Calculated properties

G0W0 from r²SCAN gives Y2PtGeRu2O12 (space group P312) (start: r²SCAN) a r2SCAN+G0W0 band gap of 1.75 eV, a spin splitting of the conduction band edge (r2SCAN+G0W0) of 0.00 eV and an energy separation between the spin-up and spin-down valence band maxima in single-shot GW starting from r2SCAN of 0.00 eV.